We ran the study of a defect (r2SCAN, against HSE06's band edges) on the Hᵢ defect in N₂WZn (space group P6₃/mmc) and found that its defect's formation energy in mid-gap, under the growth that favours it is 2.79 eV. When GaMg₄P₆Rh₆ (space group Im-3m) is calculated with GGA-PBEsol, the density is 6.43 g/cm³, the energy above competing phases is 48 meV/atom and the states at Fermi level is 0.32 per eV per atom. When SbTeSe (space group C2/m) is calculated with r2SCAN+rVV10, the volume is 30.7 Å³/atom. We ran r²SCAN on the (100) surface of Sn3GeO8 (space group P2/m) and found that its surface energy is 1.39 J/m2. When a La₂Ni₂S(01-18) slab (space group R-3m) is calculated with r²SCAN, the work function is 2.94 eV. When CuGdO₃ (space group R-3c) is calculated with r²SCAN, the magnetic moment is 0.00 μB/atom. We ran r²SCAN on a GaGeNi(111) slab (space group F-43m) (non-spin-polarized) and found that its surface energy is 1.10 J/m2. When Cs₈FH₇S₄Se₃ (space group Pm) is calculated with r2SCAN+rVV10, the depth of the self-trapped hole's level is 1.67 eV and the hole self-trapping energy is 0.66 eV. We ran r2SCAN+U on AuMo₇O₄₈Ta₁₆ (space group P-1) and found that its shear modulus is 81 GPa and its Young's modulus is 210 GPa. We ran HSE on CO₅Y₂ (space group Cmcm) and found that its calculated band gap is 6.03 eV. When alumotantite (AlO₄Ta) is calculated with r²SCAN, the magnetic moment is 0.00 μB/atom. We ran HSE on Al₂GeMgTe₃Zn (space group Pc) and found that its volume is 29.0 Å³/atom. When PtSbY (space group F-43m) is calculated with r²SCAN, the density is 9.44 g/cm³, the energy above competing phases is -173 meV/atom and the cohesive energy is 5.47 eV/atom. We ran rev-vdW-DF2 on 2H-NbTe₂ and found that its formation energy is -0.44 eV/atom. When Cl₆N₃Nb₄Ti₂ (space group C2/m) is calculated with r2SCAN+D4, the shear modulus is 16 GPa and the Young's modulus is 44 GPa. When La₃Os₂Ru₆Th (space group R-3m) is calculated with r²SCAN, the bulk modulus is 165 GPa. We ran HSE on Ba2TiGeO6 (space group Fm-3m) and found that its calculated least direct gap is 4.24 eV, its calculated band gap with spin-orbit coupling is 4.19 eV, its density is 6.69 g/cm³ and its energy above competing phases is 102 meV/atom. When interstitial H in ZnMoN2 (space group P63mc) is calculated with r²SCAN, the volume that one added H atom takes up is 4.4 Å³ and the change of the cell's net moment with one H atom added is 0.00 μB. When C₂Pt₂Zr₃ (space group R-3m) is calculated with r²SCAN, the shear modulus is 67 GPa and the Young's modulus is 180 GPa. When HfPd₅Sb₂ (space group I4/mmm) is calculated with r²SCAN, the bulk modulus is 49 GPa. When Hf₃N₄Sc (space group Pm-3m) is calculated with r2SCAN, for its lowest face, the surface energy is 1.62 J/m² and the work function is 1.91 eV. We ran r²SCAN on an I₂In₂Pb₃Te₃(041) slab (space group Cmcm) and found that its surface energy is 0.10 J/m2. We ran r2SCAN+rVV10 on Al₂Cu₂HgTe₁₀Zn₅ (space group C2) and found that its binding energy of a hydrogen-like donor is 13.5 meV, its orbital radius of a hydrogen-like donor is 47.1 Å and its static permittivity that screens a point charge is 11.3. We ran HSE on Ca₂N₈Si₅ (space group Cc) and found that its calculated least direct gap is 4.89 eV, its density is 3.07 g/cm³ and its energy above competing phases is -44 meV/atom.